Calculated properties

An O atom (bonded to 2 In and 1 Ga; 2.96 Å from the defect) at an O vacancy holding one H (charge -1; as H on metal; the missing O was bonded to 4 In; nearest metals In at 1.9 Å, In at 2.4 Å, In at 2.7 Å, In at 2.9 Å and In at 3.5 Å) in amorphous multicomponent oxide with In, Ga and Zn cations in a mole ratio of 2:1:1 was studied in r²SCAN (remark: not checked against measurements; a learned potential made the glass; it may ionize in a larger cell; metals trap two of the electrons, and in HSE06 such forms are almost never as stable as charge +1; without the cell's charged background, about 0.2 eV higher per unit of positive charge; with the core hole its sign may differ), where its O 1s XPS binding energy shift (initial-state approximation) referenced to the mean of all O sites in the defect-free film equals 0.05 eV and its O 1s binding energy shift without final-state effects, relative to the same atom in the absence of the defect equals 0.06 eV. Within HISS, self-trapped holes (a peroxide at charge +2) in amorphous InGaZnO4 of low density (5.53 g/cm³) (on atoms within a few Å of an O site at the top of the valence band, originally bonded to Ga at 1.84 Å, Zn at 1.87 Å, Zn at 1.91 Å, Fermi level at the conduction band minimum, against the perfect film) (remark: a learned potential made the glass; not checked against measurements, and a related check on crystals missed; one site in one model) is found to have an energy of formation for charge state +2 of 4.46 eV. Within LAK on r²SCAN geometries, an O atom (bonded to 3 Ga; 3.63 Å from the defect) at an O vacancy holding one H (charge +1; as H on metal; the missing O was bonded to 1 In, 2 Ga and 1 Zn; nearest metals Ga at 2.0 Å, Ga at 2.2 Å, Zn at 2.2 Å, In at 2.6 Å and Ga at 2.9 Å) in amorphous multicomponent oxide with In, Ga and Zn cations in a mole ratio of 2:3:1 (remark: such values missed their lab check; a learned potential made the glass; includes a lasting rearrangement of the glass) is found to have a ¹⁷O quadrupole coupling C_Q (eQV_zz/h) of 4.58 MHz. Within DFT-LDA, antipolar orthorhombic (Pbca) ZrO<sub>2</sub> doped with 3.12 cat.% Sr, charge-compensated by oxygen vacancies on 1.56% of the O sites (Zr<sub>31</sub>SrO<sub>63</sub> SQS supercell, one configuration, matched to the polar phase's (111) plane at -2% biaxial strain, own lowest-energy orientation) (remark: not checked against measurements) is found to have an energy difference from the polar Pca2_1 film, E − E<sub>film</sub>(Pca2_1) of -20.3 meV per formula unit. surface decomposition of SiHBr<sub>3</sub>* to SiHBr<sub>2</sub>* + Br* on the Si termination of NbSi<sub>2</sub>(10-12) was studied in harmonic transition-state theory on RPBE//rev-vdW-DF2 (remark: a lower path, on which other bonds change too, may exist; further bonds break past the saddle; the reactant is unbound in this method, so this means little), where its log₁₀ of the forward rate constant k<sub>f</sub> (s⁻¹) at 200 °C equals 8.1, its log₁₀ of the forward rate constant k<sub>f</sub> (s⁻¹) at 300 °C equals 8.9 and its log₁₀ of the forward rate constant k<sub>f</sub> (s⁻¹) at 400 °C equals 9.4. the surface step CH<sub>2</sub>CCH* + O* → CHCCH* + OH* on the (10-11) face of ruthenium was studied in optB88-vdW//rev-vdW-DF2 (remark: the same calculation in rev-vdW-DF2 missed its lab check), where its activation barrier with respect to the separately adsorbed reactants equals 1.49 eV. the gas-phase reaction Si(CH3)2(N(CH3)2)2 + cyclo[NHSiH2NHSiH2] → Si(CH3)2(N(CH3)2)(NHSiH2NHSiH2N(CH3)2) (second reactant: a molecular model of a silazane ring of two Si; surface modeled: silicon nitride) was studied in r²SCAN-D4//ωB97X-D3(BJ) (remark: not checked against measurements; a structure keeps a stray imaginary mode), where its enthalpy change of the reaction at 298 K equals -115.3 kJ/mol. Within r²SCAN, the NV center (V<sub>C</sub>–N<sub>C</sub>) in C (carbon) in Fd-3m (lowest formation energy configuration for each q) is found to have a relaxation volume of the defect with charge 0 of 0.1 Å³, a min. slope of formation energy vs. (001) biaxial tensile strain across orientational variants of the defect, charge 0 of -51 meV/%, a maximum dE_f/dε over defect orientations for biaxial tensile strain in the (001) plane, charge state 0 of 14 meV/%, a lowest slope of formation energy vs. tensile strain among defect orientations, uniaxial stress along [110], charge 0 of -45 meV/% and a highest slope of formation energy vs. tensile strain among defect orientations, uniaxial stress along [110], charge 0 of 56 meV/%. the reaction Al(iPr-amd)(C2H5)2* → Al(iPr-amd)(C2H5)* + C2H5* on Al/Ni-terminated NiAl(110) (iPr-amd: N,N'-diisopropylacetamidinate) was studied in optB88-vdW//rev-vdW-DF2 (remark: the same calculation in rev-vdW-DF2 missed its lab check), where its intrinsic activation energy of the surface step, from the adsorbed reactant equals 0.85 eV and its transition-state energy relative to the gas-phase reactant equals -0.29 eV. Within B3LYP-D4/C-PCM, transition state 2 for aqueous-phase rupture of the In–O bond by HF plus H<sub>3</sub>O⁺ in an In(OH)F(H<sub>2</sub>O)-OIn(OH)<sub>2</sub>(H<sub>2</sub>O) cluster representing In<sub>2</sub>O<sub>3</sub> (3 further explicit waters, etchant at 1 mol/L, its parts already together, a path on which the metal first binds the new group; at this point: In-O breaks) is found to have a d(In–O) for the bond to the leaving group of 3.043 Å and a modulus of the imaginary frequency ω<sub>i</sub> of 106 cm-1. Within r²SCAN+rVV10, monoclinic (P21/c) Hf0.5Zr0.5O2 with Y on 3.12% of the cation sites, Sc on 3.12% of the cation sites and compensating vacancies on 1.56% of the O sites (stress-free, one quasi-random Hf15Zr15YScO63 cell) is found to have a Z*(Y), mean of 3.95 e, a Z*(Hf), mean of 5.15 e, a Z*(Zr), mean of 5.23 e, a Z*(Sc), mean of 3.80 e and a Z*(O), mean of -2.59 e. Within RPBE//r²SCAN+rVV10, the reaction Sn(CH3)* + F* + Al(CH3)3(g) → Sn(CH3)2* + AlF(CH3)2(g) at a top Sn atom (originally bonded to 6 F) on SnF4(001) (1.65 nm² cell) (remark: not checked against measurements; a state may be metastable) is found to have a ΔE<sub>uptake</sub> of the ligand of 0.21 eV. tetragonal (P42/nmc) HfO2 with Dy on 6.25% of the cation sites and compensating vacancies on 1.56% of the O sites (stress-free, one quasi-random Hf30Dy2O63 cell) was studied in HSE06 on r²SCAN+rVV10 geometries (remark: not checked against measurements; 4f levels left out), where its calculated energy gap (counting any defect levels) equals 6.1 eV. Within r²SCAN+rVV10, polar orthorhombic (Pca21) ZrO2 with Y on 6.25% of the cation sites and compensating vacancies on 1.56% of the O sites ((001) film at -3% biaxial strain, one quasi-random Zr30Y2O63 cell, uniform polarization reversal with the polar and spacer layers swapping roles) is found to have a volume per cation at the transition state of 32.87 Å³ and a calculated energy gap (at the transition state) of 3.9 eV. Bis(cyclopentadienyl)ruthenium adsorbed on amorphous Ta<sub>2</sub>O<sub>5</sub> with 4.7 OH/nm² (surface cell area 1.27 nm²) was studied in transition-state theory on HSE06-D3(BJ)//r²SCAN+rVV10 (remark: not checked against measurements; one patch of a glass that a learned potential made; the slab has a lower form), where its Arrhenius activation energy for molecular desorption (250 °C) equals 1.20 eV, its log10 k<sub>des</sub> (k<sub>des</sub> in s⁻¹) for desorption of the intact molecule at 150 °C equals 2.4, its log10 k<sub>des</sub> (k<sub>des</sub> in s⁻¹) for desorption of the intact molecule at 250 °C equals 5.2, its log10 k<sub>des</sub> (k<sub>des</sub> in s⁻¹) for desorption of the intact molecule at 350 °C equals 7.0 and its log10 k<sub>des</sub> (k<sub>des</sub> in s⁻¹) for desorption of the intact molecule at 450 °C equals 8.3. a single Mo adatom on clean GaN(10-10) was studied in HSE06//r²SCAN+rVV10 (remark: the same calculation in r2SCAN+rVV10 missed its lab check on barriers; the adatom is metastable, as it's lower once it enters or rearranges the surface; assumes that the spin changes freely along the path), where its adatom migration barrier for hopping in the second most favorable direction equals 1.414 eV.